When the aqueous oxidation of the Si-C bond of Si(OH)3-CH3 (a cluster model of a low-k organosilicate) by H2O2 with F⁻ (3 additional explicit water molecules, 1 M preassociated etchant, stepwise oxidation) is calculated with LC-ωPBE-D3(BJ)/SMD//B3LYP-D4 (remark: this method missed its lab check), the largest free energy barrier at 25 °C measured from the reactants or any preceding minimum is 192.0 kJ mol⁻¹ and the decadic logarithm of the Eyring–Polanyi rate per bond in s⁻¹ at 25 °C with the pre-formed etchant complex at 1 mol dm⁻³ is -20.8.
We ran ωB97M-V/C-PCM//B3LYP-D4 on silicon–carbon bond cleavage by the F⁻ ion in water for SiC or SiCO modeled as the cluster SiF₃-CH(SiH₃)₂ (associative attack at 1 molar etchant, with 3 more water molecules included explicitly) (remark: this method missed its lab check) and found that its free energy of activation ΔG_act (25 °C, max. rise from reactants or any prior minimum, even off-path) is 115.8 kJ mol⁻¹ and its decadic logarithm of the Eyring–Polanyi rate per bond in s⁻¹ at 25 °C with etchant at 1 mol dm⁻³ is -7.5.
We ran LC-ωPBE-D3(BJ)/SMD//B3LYP-D4 on the hydrolysis of the Si-Si bond in SiH₂(OH)-SiH₂SiH₃ (a cluster model of silicon) in aqueous solution (3 additional explicit water molecules, pure water, direct pathway without an adduct) (remark: this method missed its lab check) and found that its largest free energy barrier at 25 °C measured from the reactants or any preceding minimum is 109.4 kJ mol⁻¹ and its log10 of the pseudo-first-order Eyring rate constant per bond in s⁻¹ at 25 °C in pure water is -6.4.
We ran r2SCAN-D4/SMD//B3LYP-D4 on the aqueous cleavage of the Si-C bond of Si(CH3)2(OH)-CH3 (a cluster model of a low-k organosilicate) by water (3 further explicit waters, in pure water, dissociative path) (remark: this method missed its lab check) and found that its largest free energy barrier at 25 °C measured from the reactants or any preceding minimum is 178.4 kJ mol⁻¹ and its log10 of the pseudo-first-order Eyring rate constant per bond in s⁻¹ at 25 °C in pure water is -18.5.
We ran ωB97M-V/SMD//B3LYP-D4 on the Si(OH)₃-GeH₃ + HO₂⁻ reaction in aqueous solution (Si–Ge bond oxidation, SiGe cluster model) (stepwise oxidation mechanism, 3 additional explicit waters, etchant concentration 1 mol/L) (remark: this method missed its lab check; ωB97M-V's barriers for Ge and SiGe are far above those from measured etch rates) and found that its largest free energy barrier at 25 °C measured from the reactants or any preceding minimum is 39.3 kJ mol⁻¹, its decadic logarithm of the Eyring–Polanyi rate per bond in s⁻¹ at 25 °C with etchant at 1 mol dm⁻³ is 5.9 and its log10 of the dilute-limit bimolecular TST rate constant per bond in M⁻¹ s⁻¹ at 25 °C is 9.2.
When Ge–O hydrolysis (cluster: Ge(OH)F₂-OGe(OH)₃, model for: GeO₂, reagent and solvent: water) (neat H₂O, associative path, 3 added explicit H₂O) is calculated with ωB97M-V/C-PCM//B3LYP-D4 (remark: this method missed its lab check), the free energy of activation ΔG_act (25 °C, max. rise from reactants or any prior minimum, even off-path) is 24.2 kJ mol⁻¹ and the log10 of the pseudo-first-order Eyring rate constant per bond in s⁻¹ at 25 °C in pure water is 8.6.
When the aqueous cleavage of the Si-O bond of Si(OH)3-OB(OH)3⁻ (a cluster model of borosilicate glass) by HF with H3O⁺ (with 3 extra waters treated explicitly, 1 mol L⁻¹ preassembled etchant, via an associative path other than the lowest path identified) is calculated with ωB97M-V/C-PCM//B3LYP-D4 (remark: this method missed its lab check), the largest free energy barrier at 25 °C measured from the reactants or any preceding minimum is 64.6 kJ mol⁻¹.
When aqueous acid attack by H₃O⁺ on cluster-modeled Sc₂O₃ (ScF₂(H₂O)-OSc(OH)₂(H₂O)) with hydrolytic Sc-O bond rupture (with 3 extra water molecules treated explicitly, 1 mol L⁻¹ etchant, via hydrolysis) is calculated with r2SCAN-D4/SMD//B3LYP-D4 (remark: this method missed its lab check; the metal has fewer neighbors than in many solids, so may react far more easily than its film; the metal may hold too few waters; ωB97M-V's barriers on metals are below measured ones; forms with a further bridge, which can be much lower, were left out), the largest free energy barrier at 25 °C measured from the reactants or any preceding minimum is 47.1 kJ mol⁻¹ and the decadic logarithm of the Eyring–Polanyi rate per bond in s⁻¹ at 25 °C with etchant at 1 mol dm⁻³ is 4.5.
When the aqueous cleavage of the Si-N bond of Si(OH)3-N(SiH3)2 (a cluster model of silicon nitride) by OH⁻ (3 further explicit waters, etchant at 1 mol/L, associative path) is calculated with ωB97M-V/C-PCM//B3LYP-D4 (remark: this method missed its lab check; ωB97M-V's Si-N barriers are far below those from measured etch rates), the largest free energy barrier at 25 °C measured from the reactants or any preceding minimum is 65.9 kJ mol⁻¹ and the decadic logarithm of the Eyring–Polanyi rate per bond in s⁻¹ at 25 °C with etchant at 1 mol dm⁻³ is 1.2.
When the aqueous cleavage of the Ga-N bond of Ga(OH)2(H2O)-NH2 (a cluster model of GaN) by HF (3 further explicit waters, etchant at 1 mol/L, a path on which the metal first binds the new group) is calculated with r2SCAN-D4/SMD//B3LYP-D4 (remark: this method missed its lab check; the metal has fewer neighbors than in many solids, so may react far more easily than its film; the metal may hold too few waters; ωB97M-V's barriers on metals are below measured ones), the largest free energy barrier at 25 °C measured from the reactants or any preceding minimum is 38.3 kJ mol⁻¹ and the decadic logarithm of the Eyring–Polanyi rate per bond in s⁻¹ at 25 °C with etchant at 1 mol dm⁻³ is 6.1.
When the scission of the Si-N bond of SiF₃-NH₂ (a Si3N4 model cluster) by HF₂⁻ in aqueous solution (associative attack at 1 molar etchant, with 3 more water molecules included explicitly) is calculated with ωB97M-V/SMD//B3LYP-D4 (remark: this method missed its lab check; another path, with a much lower barrier, may be taken instead; ωB97M-V's Si-N barriers are far below those from measured etch rates), the largest free energy barrier at 25 °C measured from the reactants or any preceding minimum is 47.3 kJ mol⁻¹ and the decadic logarithm of the Eyring–Polanyi rate per bond in s⁻¹ at 25 °C with etchant at 1 mol dm⁻³ is 4.5.
When Si–N scission by H₃PO₄(aq) at Si(NH₂)₂-NH in cyclo-Si(NH₂)₂NH(SiH₂NH) (Si3N4 cluster model) (3 additional explicit H₂O, etchant at 1 mol L⁻¹, alternative pathway (direct, no adduct) rather than the lowest found) is calculated with ωB97M-V/SMD//B3LYP-D4 (remark: this method missed its lab check; rough, as a constrained structure stands in for a saddle; ωB97M-V's Si-N barriers are far below those from measured etch rates), the largest free energy barrier at 25 °C measured from the reactants or any preceding minimum is 14.0 kJ mol⁻¹.